First-principles data

With PBE0-D3(BJ)//ωB97X-D3(BJ), we obtain for the reactant complex of the gas-phase oxidative addition Ru(acac)2(CO) + SiH2Cl2 → RuH(SiHCl2)(acac)2(CO) (singlet; acac: acetylacetonate) (remark: not checked against measurements) a relative enthalpy at 298 K (vs. separated reactants) of -42.3 kJ/mol.